Relaxed structures from a DFT study of GeTe (R3m); polar rhombohedral structure, in uniaxial strain normal to (0001)

They can include metastable forms, forms that only their symmetry keeps from distorting, and reference structures, such as a clean host or a free molecule. Many lattices were held, and may come from another functional.

The crystal (GeTe), relaxed in r2SCAN with its uniaxial tensile strain held at 1.2% and no other strain:
{"group": "R3m", "cell": {"a": 4.19, "c": 11.183}, "sites": [["Ge", "3a", 0, 0, 0.2312], ["Te", "3a", 0, 0, 0.7688]]}

The crystal (GeTe), relaxed in r2SCAN with its uniaxial tensile strain held at 3% and no other strain:
{"group": "R3m", "cell": {"a": 4.19, "c": 11.382}, "sites": [["Ge", "3a", 0, 0, 0.23], ["Te", "3a", 0, 0, 0.77]]}

The crystal (GeTe), relaxed in r2SCAN with its uniaxial tensile strain held at 6% and no other strain:
{"group": "R3m", "cell": {"a": 4.19, "c": 11.714}, "sites": [["Ge", "3a", 0, 0, 0.2282], ["Te", "3a", 0, 0, 0.7718]]}

The crystal (GeTe), relaxed in r2SCAN with its uniaxial tensile strain held at 9% and no other strain:
{"group": "R3m", "cell": {"a": 4.19, "c": 12.045}, "sites": [["Ge", "3a", 0, 0, 0.2265], ["Te", "3a", 0, 0, 0.7735]]}

The crystal (GeTe), relaxed in r2SCAN with its uniaxial tensile strain held at 12% and no other strain:
{"group": "R3m", "cell": {"a": 4.19, "c": 12.377}, "sites": [["Ge", "3a", 0, 0, 0.2248], ["Te", "3a", 0, 0, 0.7752]]}

The crystal (GeTe), relaxed in r2SCAN with its uniaxial tensile strain held at 15% and no other strain:
{"group": "R3m", "cell": {"a": 4.19, "c": 12.708}, "sites": [["Ge", "3a", 0, 0, 0.2233], ["Te", "3a", 0, 0, 0.7767]]}

The crystal (GeTe), relaxed in r2SCAN with its uniaxial tensile strain held at 18% and no other strain:
{"group": "R3m", "cell": {"a": 4.19, "c": 13.04}, "sites": [["Ge", "3a", 0, 0, 0.222], ["Te", "3a", 0, 0, 0.778]]}

The crystal (GeTe), relaxed in r2SCAN with its uniaxial tensile strain held at 21% and no other strain:
{"group": "R3m", "cell": {"a": 4.19, "c": 13.371}, "sites": [["Ge", "3a", 0, 0, 0.2207], ["Te", "3a", 0, 0, 0.7793]]}

The crystal (GeTe), relaxed in r2SCAN with its uniaxial tensile strain held at 24% and no other strain:
{"group": "R3m", "cell": {"a": 4.19, "c": 13.703}, "sites": [["Ge", "3a", 0, 0, 0.2194], ["Te", "3a", 0, 0, 0.7806]]}

The crystal (GeTe), relaxed in r2SCAN with its uniaxial tensile strain held at 13.5% and no other strain:
{"group": "R3m", "cell": {"a": 4.19, "c": 12.542}, "sites": [["Ge", "3a", 0, 0, 0.2241], ["Te", "3a", 0, 0, 0.7759]]}

The crystal (GeTe), relaxed in PBEsol with its uniaxial tensile strain held at 1.2% and no other strain:
{"group": "R3m", "cell": {"a": 4.164, "c": 10.569}, "sites": [["Ge", "3a", 0, 0, 0.7622], ["Te", "3a", 0, 0, 0.2378]]}

The crystal (GeTe), relaxed in PBEsol with its uniaxial tensile strain held at 3% and no other strain:
{"group": "R3m", "cell": {"a": 4.164, "c": 10.757}, "sites": [["Ge", "3a", 0, 0, 0.7637], ["Te", "3a", 0, 0, 0.2363]]}

The crystal (GeTe), relaxed in PBEsol with its uniaxial tensile strain held at 6% and no other strain:
{"group": "R3m", "cell": {"a": 4.164, "c": 11.07}, "sites": [["Ge", "3a", 0, 0, 0.7661], ["Te", "3a", 0, 0, 0.2339]]}

The crystal (GeTe), relaxed in PBEsol with its uniaxial tensile strain held at 9% and no other strain:
{"group": "R3m", "cell": {"a": 4.164, "c": 11.384}, "sites": [["Ge", "3a", 0, 0, 0.7682], ["Te", "3a", 0, 0, 0.2318]]}

The crystal (GeTe), relaxed in PBEsol with its uniaxial tensile strain held at 12% and no other strain:
{"group": "R3m", "cell": {"a": 4.164, "c": 11.697}, "sites": [["Ge", "3a", 0, 0, 0.7703], ["Te", "3a", 0, 0, 0.2297]]}

The crystal (GeTe), relaxed in PBEsol with its uniaxial tensile strain held at 15% and no other strain:
{"group": "R3m", "cell": {"a": 4.164, "c": 12.01}, "sites": [["Ge", "3a", 0, 0, 0.772], ["Te", "3a", 0, 0, 0.228]]}

The crystal (GeTe), relaxed in PBEsol with its uniaxial tensile strain held at 13.5% and no other strain:
{"group": "R3m", "cell": {"a": 4.164, "c": 11.853}, "sites": [["Ge", "3a", 0, 0, 0.7711], ["Te", "3a", 0, 0, 0.2289]]}

The crystal (GeTe), relaxed in PBEsol with its uniaxial tensile strain held at 21% and no other strain:
{"group": "R3m", "cell": {"a": 4.164, "c": 12.637}, "sites": [["Ge", "3a", 0, 0, 0.7752], ["Te", "3a", 0, 0, 0.2248]]}

The crystal (GeTe), relaxed in PBEsol with its uniaxial tensile strain held at 18% and no other strain:
{"group": "R3m", "cell": {"a": 4.164, "c": 12.323}, "sites": [["Ge", "3a", 0, 0, 0.7737], ["Te", "3a", 0, 0, 0.2263]]}

The crystal (GeTe), relaxed in RPBE with its uniaxial tensile strain held at 1.2% and no other strain:
{"group": "R3m", "cell": {"a": 4.261, "c": 11.486}, "sites": [["Ge", "3a", 0, 0, 0.2303], ["Te", "3a", 0, 0, 0.7697]]}

The crystal (GeTe), relaxed in RPBE with its uniaxial tensile strain held at 3% and no other strain:
{"group": "R3m", "cell": {"a": 4.261, "c": 11.691}, "sites": [["Ge", "3a", 0, 0, 0.229], ["Te", "3a", 0, 0, 0.771]]}

The crystal (GeTe), relaxed in RPBE with its uniaxial tensile strain held at 6% and no other strain:
{"group": "R3m", "cell": {"a": 4.261, "c": 12.031}, "sites": [["Ge", "3a", 0, 0, 0.2272], ["Te", "3a", 0, 0, 0.7728]]}

The crystal (GeTe), relaxed in RPBE with its uniaxial tensile strain held at 7.5% and no other strain:
{"group": "R3m", "cell": {"a": 4.261, "c": 12.201}, "sites": [["Ge", "3a", 0, 0, 0.2263], ["Te", "3a", 0, 0, 0.7737]]}

The crystal (GeTe), relaxed in RPBE with its uniaxial tensile strain held at 6.75% and no other strain:
{"group": "R3m", "cell": {"a": 4.261, "c": 12.116}, "sites": [["Ge", "3a", 0, 0, 0.2267], ["Te", "3a", 0, 0, 0.7733]]}

The crystal (GeTe), relaxed in RPBE with its uniaxial tensile strain held at 12% and no other strain:
{"group": "R3m", "cell": {"a": 4.261, "c": 12.712}, "sites": [["Ge", "3a", 0, 0, 0.2238], ["Te", "3a", 0, 0, 0.7762]]}

The crystal (GeTe), relaxed in RPBE with its uniaxial tensile strain held at 15% and no other strain:
{"group": "R3m", "cell": {"a": 4.261, "c": 13.053}, "sites": [["Ge", "3a", 0, 0, 0.2223], ["Te", "3a", 0, 0, 0.7777]]}

The crystal (GeTe), relaxed in RPBE with its uniaxial tensile strain held at 10.29% and no other strain:
{"group": "R3m", "cell": {"a": 4.261, "c": 12.518}, "sites": [["Ge", "3a", 0, 0, 0.2247], ["Te", "3a", 0, 0, 0.7753]]}

The crystal (GeTe), relaxed in RPBE with its uniaxial tensile strain held at 9% and no other strain:
{"group": "R3m", "cell": {"a": 4.261, "c": 12.372}, "sites": [["Ge", "3a", 0, 0, 0.2255], ["Te", "3a", 0, 0, 0.7745]]}
